Computed values

At the DFT-HSE06 level, Na₂LaInSe₄ (P2/m) (using the Na₂LaBiSe₄ cell parameters) shows a theoretical direct band gap of 1.252 eV. According to OFR2, Ag₂CuSn (Fm-3m) (at 4 GPa) has an average DOS within approximately ±0.2 eV of the Fermi level of 0.223 states/eV per atom and a mean Fermi velocity ⟨vF⟩ of 11.69 10⁵ m/s. According to HSE06+D3, Mg₂Al₂Se₅ (P-3m1) (at 2 GPa) (remark: doubtful) has an electron effective mass m* of 0.20 mₑ. According to DFT-HSE06, Be3Zn3S4Te2 (P3m1) (+1.5% biaxial strain in the (0001) plane) has a theoretical band gap of 2.35 eV. At the DFT-HSE06 level, AgAu2PSe4 (I-42m) shows a theoretical band gap of 0.42 eV. At the DFT-HSE06 level, Cd4SnTe5 (R-3m) shows an average DOS within approximately ±0.2 eV of the Fermi level of 0.126 states/eV per atom. According to DFT-PBEsol, ZrNbCAs (P6₃mc) has a ΔE relative to the P-3m1 ordered structure (10% unlike pairs) of -1.881 meV per atom. At the HSE06+BSE level, C₄H₄O₂ (P2₁) (at 2 GPa) shows a lowest direct exciton binding energy of 2.385 eV and an energy of the lowest optically active exciton of 3.856 eV.